Calculations on Fe2CoPt (Cmmm, no. 65) with EAM (force field) yield a bulk modulus K of 171 GPa.
With AM05, we obtain for Co4FePt3 (I4/mmm, no. 139) a N(E_F) of 1.155 states/eV per atom and a maximum atom-resolved spin moment of 2.921 Bohr magnetons.
Calculations on ZrSi4C2Ge3 (R3m) with vdW-DF (remark: doubtful: it includes the strain energy of another functional's geometry) yield a formation enthalpy of 0.30 eV atom⁻¹.
With PBE, we obtain for high-temperature hexagonal CsCuCl3 (at p = 0.5 GPa) a cell parameter a of 7.250 Å, a c-axis lattice parameter of 5.996 Å, a calculated density of 3.684 g/cc, a ⟨d_NN⟩ of 2.687 Å, a minimum first-shell distance around Cl of 2.452 Å and a distance from chlorine to the furthest atom in its first coordination sphere of 2.452 Å. When CsCuCl3 (α, P63/mmc) at ambient pressure is measured, a = 7.229, c = 6.149 Å (single crystal, 470 K, X-ray diffraction).